Calculated properties

## Cs3RbMn2Cl9 in P-3m1
r²SCAN+U+rVV10 results
zz component of the Rb electric-field-gradient tensor in its principal axis system: -4.79 ×10²¹ V/m²
ηQ(Rb): 0.00
Rb quadrupolar coupling magnitude: 15.5 MHz
highest Rb NQR frequency: 7.73 MHz
zz component of the Mn electric-field-gradient tensor in its principal axis system: 0.84 ×10²¹ V/m²
ηQ(Mn): 0.00

## Sr3CaPd8 in R3m
r2SCAN results
zz component of the Ca electric-field-gradient tensor in its principal axis system: -0.14 ×10²¹ V/m²
ηQ(Ca): 0.00
Ca quadrupolar coupling magnitude: 0.135 MHz
highest Ca NQR frequency: 0.029 MHz

## Au₃Pd₃Te₈ in #166
r²SCAN+rVV10 results
zz component of the Pd electric-field-gradient tensor in its principal axis system: -2.63 ×10²¹ V/m²
ηQ(Pd): 0.08
Pd quadrupolar coupling magnitude: 42.0 MHz
highest Pd NQR frequency: 12.6 MHz

## Sn₂MnS₃ in #62
r²SCAN+rVV10 results
zz component of the Mn electric-field-gradient tensor in its principal axis system: 2.22 ×10²¹ V/m²
ηQ(Mn): 0.42
Mn quadrupolar coupling magnitude: 17.7 MHz
highest Mn NQR frequency: 5.14 MHz

## Pd₃CaB in #11
r2SCAN results
zz component of the Ca electric-field-gradient tensor in its principal axis system: -1.12 ×10²¹ V/m²
ηQ(Ca): 0.01
Ca quadrupolar coupling magnitude: 1.10 MHz
highest Ca NQR frequency: 0.237 MHz
zz component of the B electric-field-gradient tensor in its principal axis system: 0.36 ×10²¹ V/m²
ηQ(B): 0.86

## CrAgO₄ in #14
r²SCAN+rVV10 results
zz component of the Ag electric-field-gradient tensor in its principal axis system: -10.0 ×10²¹ V/m²
ηQ(Ag): 0.87
zz component of the Cr electric-field-gradient tensor in its principal axis system: -2.05 ×10²¹ V/m²
ηQ(Cr): 0.77
Cr quadrupolar coupling magnitude: 7.44 MHz
highest Cr NQR frequency: 4.07 MHz

## ScRuGa in P-62m
r2SCAN results
zz component of the Sc electric-field-gradient tensor in its principal axis system: 1.66 ×10²¹ V/m²
ηQ(Sc): 0.10
Sc quadrupolar coupling magnitude: 8.86 MHz
highest Sc NQR frequency: 1.90 MHz
zz component of the Ga electric-field-gradient tensor in its principal axis system: 6.89 ×10²¹ V/m²
ηQ(Ga): 0.46

## C₄H₂₀I₈N₂O₄Sb₂ in #14
r²SCAN+rVV10 results
zz component of the N electric-field-gradient tensor in its principal axis system: -2.57 ×10²¹ V/m²
ηQ(N): 0.90
N quadrupolar coupling magnitude: 1.27 MHz
highest N NQR frequency: 1.24 MHz
zz component of the Sb electric-field-gradient tensor in its principal axis system: -5.30 ×10²¹ V/m²
ηQ(Sb): 0.41

## Ga₂Ag₃Ca in #191
r2SCAN results
zz component of the Ga electric-field-gradient tensor in its principal axis system: -6.23 ×10²¹ V/m²
ηQ(Ga): 0.00
Ga quadrupolar coupling magnitude: 25.8 MHz
highest Ga NQR frequency: 12.9 MHz

## ScZrGa3 in Cmcm
r2SCAN results
zz component of the Sc electric-field-gradient tensor in its principal axis system: -1.59 ×10²¹ V/m²
ηQ(Sc): 0.35
Sc quadrupolar coupling magnitude: 8.44 MHz
highest Sc NQR frequency: 1.79 MHz
zz component of the Zr electric-field-gradient tensor in its principal axis system: -5.20 ×10²¹ V/m²
ηQ(Zr): 0.38

## YNi2GaSi in P4/nmm
r2SCAN results
zz component of the Si electric-field-gradient tensor in its principal axis system: -0.42 ×10²¹ V/m²
ηQ(Si): 0.00

## MnMoY₂Si₂C in #8
r2SCAN results
zz component of the Mo electric-field-gradient tensor in its principal axis system: 7.81 ×10²¹ V/m²
ηQ(Mo): 0.99
Mo quadrupolar coupling magnitude: 4.16 MHz
highest Mo NQR frequency: 1.10 MHz
zz component of the Mn electric-field-gradient tensor in its principal axis system: -3.16 ×10²¹ V/m²
ηQ(Mn): 0.79